Simulation summary

At the HSE level, Zr2Fe8SiGe3 in Amm2 (spins ferromagnetic) shows a computed energy band gap of 0.00 eV.
At the GGA-PBEsol level, AuAsF4 in Pmn2_1 (on the lattice of AgAsF4) (remark: doubtful) shows a harmonic average of the effective mass of holes over crystal directions of 2.204 m₀.
According to SevenNet-l3i5 (machine-learned potential), Pb2NbIrO6 in Fm-3m has a volume per atom of 13.4 Å3/atom.
At the r²SCAN level, Nb2BiS6 in C2/m (-1.5% biaxial strain in the (001) plane, other dimensions held) shows a mean NN distance of 2.441 Å, a shortest bond length from Nb to its first coordination sphere of 2.383 Å and a distance from niobium to the furthest atom in its first coordination sphere of 2.528 Å.
At the HSE06+D3(BJ) level, Ga2IBr in C2/m shows a computed lowest direct band-gap energy E_dir of 1.177 eV.
According to GGA-PBEsol, Pt2Al3 in P-3m1 has a volume per atom of 15.9 Å3/atom.
According to r²SCAN, Ti4IrRh3As4 in P-43m (on the lattice of Hf4IrRh3As4) has a conduction-band effective mass of 0.69 m₀.
According to LDA, In2NP in P3m1 (P3m1 order with 12% unlike pairs) (remark: doubtful: it includes the strain energy of another functional's geometry) has a heat of formation of -0.12 eV/atom.
At the HSE level, AgAl2Se4 in P-42m shows a bulk modulus B of 36 GPa.
According to HSE12+SOC, Au2Cu3NiBi2 in Amm2 has a volume per atom of 17.4 Å3/atom.
At the PET-OMat-S+D3(BJ) (machine-learned potential) level, Bi2Sb2STe5 in R3m shows a G_Hill of 16.50 GPa, an aggregate Young's modulus Y (VRH) of 42.60 GPa, a c11 of 63.40 GPa, a c12 of 21.37 GPa, a c13 of 25.46 GPa and a c33 of 39.72 GPa.
At the HSE level, Li2BaAsP in I4mm (remark: doubtful: it includes the strain energy of another functional's geometry) shows a heat of formation of -0.96 eV/atom.
At the r²SCAN level, SrCa2Pt9 in R-3m (on the lattice of SrCa2Ni9) shows a density of states within about 0.4 eV of the Fermi energy of 0.400 states/eV per atom.
At the MGGAC level, MgNa2SnSe4 in I-4 shows a computed lowest direct band-gap energy E_dir of 2.980 eV.
According to SCAN, wakefieldite (YVO4) has a conduction-band effective mass of 1.15 m₀.
According to rVV10, SnPd4In in Cmmm (remark: doubtful: it includes the strain energy of another functional's geometry) has a heat of formation of -0.37 eV/atom.
According to GGA-PBEsol, InAl3PAs3 in P3m1 has a G_Hill of 35.59 GPa, an aggregate Young's modulus Y (VRH) of 91.38 GPa, a c11 of 121.8 GPa, a c12 of 49.33 GPa and a c13 of 36.98 GPa.
At the GGA-PBEsol level, Co4PtAl5 in P4/mmm (+1.6% biaxial strain in the (001) plane) shows a volume per atom of 12.0 Å3/atom.
According to r²SCAN, IrCr2SbO8 in Cmmm (remark: doubtful) has a density of states within about 0.4 eV of the Fermi energy of 0.208 states/eV per atom, a spin polarization near the Fermi level of 84.76 % and a largest on-site spin moment of 2.648 μB.
At the PET-OMat-S (machine-learned potential) level, Mg4Sb2N in I4/mmm shows a softest optical mode frequency at q = 0 (negative if unstable) of 88.25 cm^-1.
At the r²SCAN level, BaSi7P10 in P1 (+1.6% biaxial strain in the (001) plane) shows a volume per atom of 21.1 Å3/atom.
According to RPA@r2SCAN, Cr5Ge in Cmmm has a heat of formation of -0.02 eV/atom.
At the r2SCAN+D3(BJ) level, Mg6SnAl in P4/mmm (+1.5% biaxial strain in the (100) plane, other dimensions held) shows a density of states within about 0.2 eV of the Fermi energy of 0.400 states/eV per atom.
At the GGA-PBEsol level, moganite (SiO2) (-1.5% uniaxial strain along [100]) shows a harmonic average of the effective mass of holes over crystal directions of 2.968 m₀, a strain energy of 0.892 meV/atom and a uniaxial normal stress (compression negative) of -1.077 GPa.